Simulation summary

crystal	symmetry	functional	remark	result
NiAu4Cu2	I4/mmm	SevenNet-0 (machine-learned potential)	-	elastic tensor component C44 40.65 GPa; Poisson's ratio (Voigt–Reuss–Hill average) 0.401; longitudinal wave velocity of the polycrystalline aggregate 3.414 km/s; speed of sound (shear waves, polycrystal) 1.391 km/s; Debye temperature (elastic) 184.3 K
Nb2Os	No. 164	MACE-MPA-0 (machine-learned potential)	-	elastic tensor component C44 91.19 GPa; Poisson's ratio (Voigt–Reuss–Hill average) 0.364; longitudinal wave velocity of the polycrystalline aggregate 5.555 km/s; speed of sound (shear waves, polycrystal) 2.568 km/s; Debye temperature (elastic) 336.6 K
PbB2HfO6	No. 148	MACE-MPA-0 (machine-learned potential)	-	elastic tensor component C44 34.56 GPa; Poisson's ratio (Voigt–Reuss–Hill average) 0.308; longitudinal wave velocity of the polycrystalline aggregate 5.011 km/s; speed of sound (shear waves, polycrystal) 2.642 km/s; Debye temperature (elastic) 377.6 K
HgCdSSe	No. 160	PET-MAD-S 1.6 (machine-learned potential)	-	elastic tensor component C44 12.30 GPa; Poisson's ratio (Voigt–Reuss–Hill average) 0.371; longitudinal wave velocity of the polycrystalline aggregate 3.306 km/s; speed of sound (shear waves, polycrystal) 1.497 km/s; Debye temperature (elastic) 166.5 K
RuPtZnAl	No. 216	DFT-PBEsol	-	elastic tensor component C44 121.6 GPa; Drude plasma energy ħω_p averaged over directions 5.937 eV; (ρλ)_avg over directions 11.16 10⁻¹⁶ Ω m²; Poisson's ratio (Voigt–Reuss–Hill average) 0.291; longitudinal wave velocity of the polycrystalline aggregate 5.447 km/s; speed of sound (shear waves, polycrystal) 2.957 km/s
tribarium tungstate	No. 148	DFT-PBEsol	-	elastic tensor component C44 18.45 GPa; maximum phonon frequency at Γ (simulation cell) 754.0 cm⁻¹; Poisson's ratio (Voigt–Reuss–Hill average) 0.379; longitudinal wave velocity of the polycrystalline aggregate 4.355 km/s; speed of sound (shear waves, polycrystal) 1.924 km/s; Debye temperature (elastic) 246.4 K
Ca3ZnAg2	P4/mmm	PET-MAD-S 1.6 (machine-learned potential)	-	elastic tensor component C44 24.45 GPa; Poisson's ratio (Voigt–Reuss–Hill average) 0.289; longitudinal wave velocity of the polycrystalline aggregate 3.895 km/s; speed of sound (shear waves, polycrystal) 2.121 km/s; Debye temperature (elastic) 241.6 K
PdPtSn4	P4/mmm	MACE-MPA-0 (machine-learned potential)	-	elastic tensor component C44 15.30 GPa; Poisson's ratio (Voigt–Reuss–Hill average) 0.375; longitudinal wave velocity of the polycrystalline aggregate 3.416 km/s; speed of sound (shear waves, polycrystal) 1.527 km/s; Debye temperature (elastic) 178.6 K
SrCaNCl	No. 166	PET-OMAD-S+D3(BJ) (machine-learned potential)	-	elastic tensor component C44 40.04 GPa; Poisson's ratio (Voigt–Reuss–Hill average) 0.243; longitudinal wave velocity of the polycrystalline aggregate 5.507 km/s; speed of sound (shear waves, polycrystal) 3.207 km/s; Debye temperature (elastic) 393.4 K
Tl2GaAl2N5	No. 119	PET-OMAD-S+D3(BJ) (machine-learned potential)	-	elastic tensor component C44 82.76 GPa; Poisson's ratio (Voigt–Reuss–Hill average) 0.320; longitudinal wave velocity of the polycrystalline aggregate 5.636 km/s; speed of sound (shear waves, polycrystal) 2.899 km/s; Debye temperature (elastic) 412.9 K
Sr3SSe2	No. 164	MACE-MPA-0+D3(BJ) (machine-learned potential)	-	elastic tensor component C44 40.29 GPa; Poisson's ratio (Voigt–Reuss–Hill average) 0.231; longitudinal wave velocity of the polycrystalline aggregate 4.569 km/s; speed of sound (shear waves, polycrystal) 2.703 km/s; Debye temperature (elastic) 290.2 K
AuGaTe2	No. 122	AM05	-	elastic tensor component C44 25.48 GPa; Poisson's ratio (Voigt–Reuss–Hill average) 0.342; longitudinal wave velocity of the polycrystalline aggregate 3.333 km/s; speed of sound (shear waves, polycrystal) 1.635 km/s; Debye temperature (elastic) 174.6 K
Pt2CoAl	No. 123	MACE-MPA-0 (machine-learned potential)	-	elastic tensor component C44 116.0 GPa; Poisson's ratio (Voigt–Reuss–Hill average) 0.318; longitudinal wave velocity of the polycrystalline aggregate 4.956 km/s; speed of sound (shear waves, polycrystal) 2.561 km/s; Debye temperature (elastic) 353.9 K
WVTiC3	No. 174	PET-OMat-S (machine-learned potential)	-	elastic tensor component C44 108.6 GPa; Poisson's ratio (Voigt–Reuss–Hill average) 0.281; longitudinal wave velocity of the polycrystalline aggregate 7.493 km/s; speed of sound (shear waves, polycrystal) 4.137 km/s; Debye temperature (elastic) 634.5 K
Hf4C2AsTe	P-6m2	SevenNet-l3i5 (machine-learned potential)	-	elastic tensor component C44 66.16 GPa; Poisson's ratio (Voigt–Reuss–Hill average) 0.329; longitudinal wave velocity of the polycrystalline aggregate 4.664 km/s; speed of sound (shear waves, polycrystal) 2.353 km/s; Debye temperature (elastic) 306.4 K
YZrAs2	No. 166	PET-OMAD-S (machine-learned potential)	-	elastic tensor component C44 88.39 GPa; Poisson's ratio (Voigt–Reuss–Hill average) 0.279; longitudinal wave velocity of the polycrystalline aggregate 5.345 km/s; speed of sound (shear waves, polycrystal) 2.958 km/s; Debye temperature (elastic) 353.1 K
ZrNi2Cu	No. 139	MACE-MPA-0 (machine-learned potential)	-	elastic tensor component C44 91.11 GPa; Poisson's ratio (Voigt–Reuss–Hill average) 0.325; longitudinal wave velocity of the polycrystalline aggregate 5.396 km/s; speed of sound (shear waves, polycrystal) 2.750 km/s; Debye temperature (elastic) 382.6 K
HfMoGe2	No. 166	PET-MAD-S 1.6 (machine-learned potential)	-	elastic tensor component C44 116.8 GPa; Poisson's ratio (Voigt–Reuss–Hill average) 0.352; longitudinal wave velocity of the polycrystalline aggregate 4.570 km/s; speed of sound (shear waves, polycrystal) 2.183 km/s; Debye temperature (elastic) 279.1 K
RuCuGa2	No. 123	DFT-r2SCAN	-	elastic tensor component C44 92.89 GPa; Drude plasma energy ħω_p averaged over directions 6.176 eV; ħω_p,ab 6.521 eV; c-axis Drude plasma frequency 5.421 eV; (ρλ)_avg over directions 9.413 10⁻¹⁶ Ω m²; ρλ figure of merit for basal-plane transport 8.497 10⁻¹⁶ Ω m²
Ti4Cd3	P6/mmm	SevenNet-0 (machine-learned potential)	-	elastic tensor component C44 23.77 GPa; Poisson's ratio (Voigt–Reuss–Hill average) 0.352; longitudinal wave velocity of the polycrystalline aggregate 4.744 km/s; speed of sound (shear waves, polycrystal) 2.267 km/s; Debye temperature (elastic) 285.5 K
Ti6Ga2O	No. 164	HISS	doubtful: the cell is unstable against strain in DFT	elastic tensor component C44 92.28 GPa; Poisson's ratio (Voigt–Reuss–Hill average) 0.262; longitudinal wave velocity of the polycrystalline aggregate 6.979 km/s; speed of sound (shear waves, polycrystal) 3.966 km/s; Debye temperature (elastic) 539.0 K
LaLuNi6Cu4	P6/mmm	MACE-MPA-0 (machine-learned potential)	-	elastic tensor component C44 55.67 GPa; maximum phonon frequency at Γ (simulation cell) 289.9 cm⁻¹; excess enthalpy over a mechanical mixture of P6/mmm LaNi3Cu2 and P6/mmm LuNi3Cu2 2.431 meV atom⁻¹; Poisson's ratio (Voigt–Reuss–Hill average) 0.292; longitudinal wave velocity of the polycrystalline aggregate 4.702 km/s; speed of sound (shear waves, polycrystal) 2.546 km/s
BaSrPH	No. 186	PET-OMat-S+D3(BJ) (machine-learned potential)	-	elastic tensor component C44 19.89 GPa; Poisson's ratio (Voigt–Reuss–Hill average) 0.294; longitudinal wave velocity of the polycrystalline aggregate 3.752 km/s; speed of sound (shear waves, polycrystal) 2.027 km/s; Debye temperature (elastic) 221.7 K
MgLiCuZn	No. 216	DFT-PBEsol	-	elastic tensor component C44 47.19 GPa; Poisson's ratio (Voigt–Reuss–Hill average) 0.358